DFT results

| formula | symmetry | system | functional | CBM depth below vacuum [eV] |
|---|---|---|---|---|
| In2AlPAs2 | Cm | (010) surface, 4.1 Å film | PBE+D3(BJ) | 3.6 |